With r²SCAN, we obtain for near-interface Ga dangling bond (N3 backbonds) + SH, SiO2 on polar Al0.25Ga0.75N (depth 0.6 Å in Al0.25Ga0.75N from interface 1 between metal-polar (0001) Al0.25Ga0.75N and SiO2) (remark: one site in one model; the site was built around H, so may be tight; a lower structure may be missing; the passivant also bonds to other atoms; a nearby site is lower; a lower state of another sort isn't counted; its depth differs with its charge; not checked against measurements) a passivation reaction energy (negative if exothermic) exchanging atoms with orthorhombic S8 and H2 molecules (Fermi level at mid-gap of Al0.25Ga0.75N) of -0.26 eV and a H2S-based passivation reaction energy with 1/2 H2 by-product (negative if exothermic), Fermi energy at mid-gap of Al0.25Ga0.75N of 0.02 eV.
With r²SCAN, we obtain for near-interface Ga dangling bond (N3 backbonds) + SH, Si3N4 on polar GaN (0.6 Å inside GaN from interface 1, Si3N4/GaN on the (0001) Ga face) (remark: one site in one model; the site was built around H, so may be tight; a lower structure may be missing; the passivant also bonds to other atoms; a nearby site is lower; a lower state of another sort isn't counted; the defect moves or rebonds away from this site; its depth differs with its charge; not checked against measurements) a passivation reaction energy (negative if exothermic) exchanging atoms with orthorhombic S8 and H2 molecules (Fermi level at mid-gap of GaN) of -0.31 eV and a H2S-based passivation reaction energy with 1/2 H2 by-product (negative if exothermic), Fermi energy at mid-gap of GaN of -0.03 eV.
With r²SCAN, we obtain for a Ge dangling bond (backed by three Ge) with added SH near the interface of Al2O3 on Ge(001) (0.5 Å into the Ge from interface 2, the lower (001) face of Ge against Al2O3) (remark: one site in one model; the site was built around H, so may be tight; a lower structure may be missing; not checked against measurements) a passivation reaction energy (negative if exothermic) exchanging atoms with orthorhombic S8 and H2 molecules (Fermi level at mid-gap of Ge) of -0.24 eV and a reaction energy for passivation by H2S with release of 1/2 H2 (E_F at Ge mid-gap, negative = exothermic) of 0.04 eV.
Calculations on a Si dangling bond (backed by two C and one N) with added SH near the interface of nitrided SiO2 on 4H-SiC(11-20) (0.7 Å into the 4H-SiC from interface 2) with HISS (remark: one site in one model; the site was built around H, so may be tight; a lower structure may be missing; not checked against measurements) yield a passivation reaction energy (negative if exothermic) exchanging atoms with orthorhombic S8 and H2 molecules (Fermi level at mid-gap of 4H-SiC) of -1.51 eV and a passivation reaction energy (negative if exothermic) from H2S, releasing 1/2 H2, Fermi level at mid-gap of 4H-SiC of -1.01 eV.